compound & space group & case & theory & remark & result \\
\hline
barium copper bismuth oxide Ba2CuBiO6 & #139 & neutral O vacancy defect (Vac_O) (site 1 of 2), pure-element reservoirs, 40-atom supercell & HSE06 & doubtful: it includes the strain energy of another functional's geometry & defect formation enthalpy ΔHf 0.3 eV \\
Ag6Cu & R-3m & neutral Cu interstitial, 28-atom cell, Ag-rich & SOGGA & doubtful: it includes the strain energy of another functional's geometry & defect formation enthalpy ΔHf 1.2 eV \\
Cu2BiO4 & I41/a & - & SevenNet-0 (machine-learned potential) & - & heat of formation -0.9 eV atom⁻¹ \\
Rh-Ag-Ga compound Rh2AgGa2 & #127 & (100) surface, 14.2 Å thick & r2SCAN & - & vacuum work function 4.5 eV \\